1. FeMn2O6Ta [R3], Cr_Mn (site 1 of 2), on 1 of 8 sublattice sites: DFT (r2SCAN) lattice constant a 5.213 angstrom, c-axis length 14.02 angstrom, mean dopant-site bond length (CN = 6) 2.011 angstrom, relative change in volume per atom -0.295 %
2. Au2CaIn [P63/mmc], Sn_In, on 1 of 8 sublattice sites: DFT (r2SCAN) lattice constant a 4.742 angstrom, c-axis length 9.132 angstrom, mean dopant-site bond length (CN = 6) 2.883 angstrom, relative change in volume per atom 0.095 %
3. Hf3RhPd2Al3, (10-10) film, about 12 Å thick (on the ordered crystal's own axes): DFT (PBEsol) lattice constant a 3.537 angstrom, lattice parameter b 7.054 angstrom, ⟨dNN⟩ 2.608 angstrom, thickness excluding van der Waals radii 10.56 angstrom
4. Ga2Al2P3As [Pm]: DFT (r2SCAN) lattice constant a 6.755 angstrom, lattice parameter b 3.901 angstrom, c-axis length 6.756 angstrom
5. Ag2GeSSe2 [Cmc21], In_Ge, on 1 of 6 sublattice sites: DFT (r2SCAN) lattice constant a 12.25 angstrom, lattice parameter b 7.251 angstrom, c-axis length 6.663 angstrom, mean dopant-site bond length (CN = 4) 2.543 angstrom, relative change in volume per atom 0.972 %
6. SrPd2In [R-3m]: DFT (r2SCAN) lattice constant a 4.627 angstrom, c-axis length 15.48 angstrom, volumetric mass density 7.208 g/cc, ⟨dNN⟩ 2.807 angstrom, minimum atomic pair distance r_min 2.718 angstrom
7. Al2C2La [P-3m1]: DFT (r2SCAN) lattice constant a 3.498 angstrom, c-axis length 6.597 angstrom
8. BaGeNi [Pnma], In_Ge, on 1 of 8 sublattice sites: DFT (r2SCAN) lattice constant a 5.994 angstrom, lattice parameter b 4.221 angstrom, c-axis length 12.16 angstrom, mean dopant-site bond length (CN = 3) 2.512 angstrom, relative change in volume per atom 1.617 %
9. Cu2HgO4 [I41/a]: DFT (r2SCAN) lattice constant a 5.762 angstrom, c-axis length 9.349 angstrom
10. La2ScPd4Si3 [C222], As substituting for Si (5-fold site), 1 in 9: DFT (r2SCAN) lattice constant a 6.073 angstrom, lattice parameter b 6.095 angstrom, c-axis length 10.49 angstrom, mean dopant-site bond length (CN = 5) 2.638 angstrom, relative change in volume per atom 0.667 %
11. I3Sc2 [C2/m], Ti_Sc (4-fold site), dopant: Ti, 12.5%: r²SCAN+D3(BJ) lattice constant a 18.30 angstrom, lattice parameter b 3.847 angstrom, c-axis length 10.33 angstrom, mean dopant-site bond length (CN = 4) 2.839 angstrom, relative change in volume per atom -1.462 %
12. Pd7Si2Sr3 [C2/m], As_Si, on 1 of 6 sublattice sites: DFT (r2SCAN) lattice constant a 9.936 angstrom, lattice parameter b 5.735 angstrom, c-axis length 8.825 angstrom, mean dopant-site bond length (CN = 6) 2.483 angstrom, relative change in volume per atom 0.583 %